Computed values

With DFT (r2SCAN), we obtain for CrBAsO (Pmc2_1) an enthalpy of formation of -0.69 eV per atom.

With DFT (r2SCAN), we obtain for colquiriite-type LiCaGaF6 an enthalpy of formation of -3.44 eV per atom.